Task: estimate the DFT-r2SCAN result for Sn2GeSi2C (Cm) (remark: doubtful: the cell and its end members may not have kept one structure).
Answer: energy of mixing from Ge3Si2C and Sn3Si2C in the Cm structure 51.67 meV/atom